Calculated properties

DFT (LDA) run on PdNi11Hf2Ca2 (#139) finished: net magnetic moment μ = 0.09 μB/atom